Simulation summary

HSE run on YTlGeBr6(11-20) surface (space group P312, #149), slab thickness = 14.4 Å finished: ionization potential (IP) = 7.08 eV
EV93 run on Cd3ZnS3Te(010) surface (space group Cm, #8), slab thickness = 4.1 Å finished: ionization potential (IP) = 5.61 eV
PBEsol+D3 run on 4H-PbI2 (space group P63mc), sheet, 4 layers finished: ionization potential (IP) = 6.02 eV
HSE run on Ga6P5As(10-10) surface (space group P31m, #157), slab thickness = 11.6 Å finished: ionization potential (IP) = 5.77 eV
DFT-LDA run on CsVMo2O8 (space group P-3m1), (10-10) surface, 4.9 Å film finished: ionization potential (IP) = 5.55 eV
AM05 run on Na2Cu2ZrS4(010) surface (space group C2/m, #12), slab thickness = 5.5 Å finished: ionization potential (IP) = 3.62 eV
optB88-vdW run on CaTl2I4(100) surface (space group C2/m, #12), slab thickness = 13.0 Å (remark: doubtful: the cells may differ in a second way, such as a distortion that only some of them made, so their differences needn't come from the stated change) finished: ionization potential (IP) = 5.96 eV
HSE run on LuCuO2(11-20) surface (space group R-3m, #166), slab thickness = 6.8 Å finished: ionization potential (IP) = 4.99 eV
r2SCAN+D3(BJ)-ATM run on Bi2Sb4Se3Te6 (space group Cm, #8), 2D form, N = 2 layers (remark: doubtful) finished: ionization potential (IP) = 5.11 eV
r²SCAN run on In3GaSe3S, neutral Se on the S site in a sheet, periodic cell with 32 atoms (remark: doubtful) finished: ionization potential (IP) = 6.28 eV
TASK run on CaBiBS4 (space group C2/m, #12), 2D form, N = 2 layers finished: ionization potential (IP) = 6.29 eV
PBEsol+D3(BJ) run on MgAg2SiSSe3 (space group Cm), (010) surface, 16.2 Å film finished: ionization potential (IP) = 5.66 eV
GGA-PBEsol run on InGa2AlS6(001) surface (space group C2/c, #15), slab thickness = 9.3 Å finished: ionization potential (IP) = 6.48 eV
r²SCAN run on In3Ga2P2As3(010) surface (space group Cm, #8), slab thickness = 8.2 Å finished: ionization potential (IP) = 5.28 eV
GGA-PBEsol run on Na4GaI5(100) surface (space group C2/m, #12), slab thickness = 13.1 Å finished: ionization potential (IP) = 4.77 eV
N12 run on Cd4HgS4Se(11-20) surface (space group R3m, #160), slab thickness = 6.2 Å finished: ionization potential (IP) = 5.59 eV
r2SCAN+rVV10 run on Tl2MnCl2Br4(101) surface (space group I4/mmm, #139), slab thickness = 17.1 Å finished: ionization potential (IP) = 6.81 eV
WC run on CdHgTe2(001) surface (space group Pnma, #62), slab thickness = 18.0 Å finished: ionization potential (IP) = 4.85 eV
mBEEF run on KIrS2 (space group R-3m), (11-20) surface, 9.3 Å film finished: ionization potential (IP) = 3.71 eV
SOGGA run on zinc germanium nitride (ZnGeN2) (space group I-42d, #122), (110) facet, slab thickness = 9.6 Å finished: ionization potential (IP) = 5.70 eV
optPBE-vdW run on Zn2SnSiAs4 (space group I-42m), (100) surface, 14.2 Å film finished: ionization potential (IP) = 5.15 eV
HSE run on BaO6Br2(110) surface (space group C2/c, #15), slab thickness = 12.3 Å finished: ionization potential (IP) = 7.71 eV
HLE16 run on RbGeSbBr6(11-20) surface (space group P312, #149), slab thickness = 3.6 Å finished: ionization potential (IP) = 7.83 eV
DFT-LDA run on Ba2SiO2S2(010) surface (space group P21/m, #11), slab thickness = 15.1 Å finished: ionization potential (IP) = 5.61 eV